First-principles data

crystal & symmetry & case & method & remark & result \\
\hline
orthorhombic LiGaSSe & I2$_1$2$_1$2$_1$, No. 24 & - & GGA-PBEsol & - & static ε$_r$ 8.3 \\
tetragonal ordered TlCd$_{0.5}$Zn$_{0.5}$F$_3$ & P4/mmm, No. 123 & at 8 GPa & r²SCAN & without LO-TO splitting & highest Γ-point phonon frequency 593 1/cm \\
trigonal Zn$_2$SeCl$_2$ & P$\bar{3}$m1, No. 164 & - & LDA & - & hole effective mass m$_h$* harmonically averaged over directions 0.401 m₀; modulus of rigidity (Hill average) 19.64 GPa; Hill-averaged Young's modulus 50.49 GPa; C11 110.8 GPa; C12 39.12 GPa \\
tetragonal ordered CuAl$_{0.5}$Ga$_{0.5}$Te$_2$ & I$\bar{4}$, No. 82 & - & r2SCAN+D3(BJ) & - & V/N 26.9 A^3/atom \\
Sr2Ni2Si5Ge & Amm2 & at 4 GPa & BEEF-vdW & - & mean density of states in a window of roughly ±0.2 eV centred on E$_F$ 0.315 states/eV per atom \\
hexagonal Nb$_3$CoAl$_3$Ge$_2$ & P$\bar{6}$2m, No. 189 & - & r²SCAN & - & electrical resistivity at 300 K 76.8 μΩ cm \\
cubic Be$_4$IrIn & F$\bar{4}$3m, No. 216 & - & r²SCAN & without LO-TO splitting & highest Γ-point phonon frequency 682 1/cm \\
monoclinic Sr$_4$GeTeI$_2$ & P2/m, No. 10 & +3% uniaxial strain along [100] & r2SCAN+D3(BJ) & - & calculated direct gap E$_g$,dir 0.370 eV \\